compound & system & functional & Si–Sb distance to the leaving group [Å] \\
\hline
first intermediate in the aqueous cleavage of the Si-Sb bond of Si(OH)3-SbH2 (a cluster model of antimony-doped silicon) by OH⁻ & 3 further explicit waters, etchant at 1 mol/L, associative path; at this point: adduct & B3LYP-D4/C-PCM & 2.802 \\